DFT results

Compound  Symmetry  System  Theory  Remark  Result
monoclinic BiSb3S6  P21/m  point defect Zn_Sb (site 1 of 3), 1/12 substitution  PBEsol  -  calculated widest band gap in the vicinity of the Fermi level 0.749 eV; calculated electronic gap between occupied and empty levels 0.000 eV
tetragonal Nb-Mo-Cr compound NbMo4Cr (101) surface  P4/mmm  film thickness 11.8 Å  LDA  doubtful: it includes the strain energy of another functional's geometry  E_surf 3.6 J m-2
Ir4PtAl5  P4/mmm  (110) surface, 6.2 Å film  HSE06  doubtful: it includes the strain energy of another functional's geometry  E_surf 2.3 J m-2
orthorhombic beryllium zinc selenide (BeZnSe2)  Pmc21  point defect V_Se (q = 0) (site 2 of 2), 32-atom simulation cell  DD-r2SCANH  -  calculated widest band gap in the vicinity of the Fermi level 3.300 eV; calculated electronic gap between occupied and empty levels 3.300 eV